Computed values

Cu<sub>3</sub>F<sub>8</sub>Sn [C222] by r2SCAN+U => nearest neighbours (Cu–F) 1.88 Å, nearest neighbours (Sn–F) 1.98 Å
AuCu<sub>2</sub> [I4/mmm] by r²SCAN => field gradient Vzz (Cu) -0.36 ×10²¹ V/m², field gradient's asymmetry (Cu) 0.00, quadrupole coupling size (Cu) 1.91 MHz, highest NQR line (Cu) 0.954 MHz
Rb2CaCu3F12 [C2/m] by r²SCAN => field gradient Vzz (Rb) -1.14 ×10²¹ V/m², field gradient's asymmetry (Rb) 0.08, quadrupole coupling size (Rb) 3.67 MHz, highest NQR line (Rb) 1.84 MHz, field gradient Vzz (Ca) 4.29 ×10²¹ V/m², field gradient's asymmetry (Ca) 0.33
CaIn<sub>2</sub>O<sub>4</sub> [Fd-3m] by r²SCAN => gap slope with pressure 38.5 meV/GPa, computed gap slope with log volume -5.27 eV, computed least direct gap slope with log volume -5.27 eV, hydrostatic bulk modulus 137 GPa
F<sub>13</sub>H<sub>4</sub>PSr<sub>2</sub> [P4<sub>1</sub>22] by r²SCAN => field gradient Vzz (Sr) 6.81 ×10²¹ V/m², field gradient's asymmetry (Sr) 0.43, quadrupole coupling size (Sr) 50.2 MHz, highest NQR line (Sr) 8.24 MHz, field gradient Vzz (P) -0.145 ×10²¹ V/m², field gradient's asymmetry (P) 0.80
AgAuNb [P4/nmm] by r²SCAN => field gradient Vzz (Nb) -1.83 ×10²¹ V/m², field gradient's asymmetry (Nb) 0.00, quadrupole coupling size (Nb) 14.1 MHz, highest NQR line (Nb) 2.36 MHz, field gradient Vzz (Ag) 0.99 ×10²¹ V/m², field gradient's asymmetry (Ag) 0.00
C6H10CdN4O8S2 [P21/c] by r2SCAN+rVV10 => nearest neighbours (O–H) 0.98 Å, nearest neighbours (N–H) 1.02 Å, nearest neighbours (C–H) 1.08 Å, nearest neighbours (C–N) 1.33 Å, nearest neighbours (C–C) 1.39 Å, nearest neighbours (O–S) 1.45 Å
Sr3V5O12 [I41/acd] by r2SCAN+U => energy above hull 32 meV/atom, density 4.57 g/cm³
C<sub>13</sub>H<sub>11</sub>CuN<sub>3</sub>O<sub>5</sub>S [P1] by r2SCAN+rVV10 => mean Bader basin volume (Cu) 9.9 Å³, mean Bader basin volume (C) 10.2 Å³, mean Bader basin volume (O) 15.8 Å³, mean Bader basin volume (N) 10.5 Å³, mean Bader basin volume (H) 6.2 Å³, mean Bader basin volume (S) 17.0 Å³
CaCr2P2 [I4/mmm] by r²SCAN => mean interband ε2 from 800 to 2500 nm 16
Ga<sub>3</sub>InMg<sub>4</sub> [P4/mmm] by r²SCAN => formation energy -0.1 eV per atom
Cs<sub>2</sub>F<sub>12</sub>In<sub>3</sub>Tl [R-3m] by r²SCAN => electron density of states mass 2.3 m_e, effective density of conduction states at 300 K 8.7e+19 per cm³, distance to the next conduction band 1.69 eV, hole mass 12 m_e, hole density of states mass 18 m_e, effective density of valence states at 300 K 1.9e+21 per cm³
Ba4MnTaO8 [Cmmm] by r2SCAN+U shifted to the HSE06 gap => onset of direct absorption at 1 per μm 3.16 eV, computed onset above band gap 0.49 eV, onset of direct absorption at 10 per μm 4.56 eV, direct absorption at 589 nm 0.00 per μm, efficiency of an ideal solar cell 0.5 μm thick by direct absorption 2.5 %
Ba3LuYS6 [R-3c] by r2SCAN+rVV10 => electron effective mass 1.00 electron masses
YScRu2 [Fm-3m] by r²SCAN => nearest neighbours (Sc–Ru) 2.85 Å, nearest neighbours (Y–Ru) 2.85 Å
Ag<sub>6</sub>Ca<sub>12</sub>Sn [Im-3] by r²SCAN => electrons per atom (filled shells, Ag 4d) 9.9, band centre from the Fermi level (filled shells, Ag 4d) -5.13 eV, electrons per atom (filled shells, Sn 5s) 1.8, band centre from the Fermi level (filled shells, Sn 5s) -7.00 eV, electrons per atom (filled shells, Sn 5p) 4.5, band centre from the Fermi level (filled shells, Sn 5p) -1.65 eV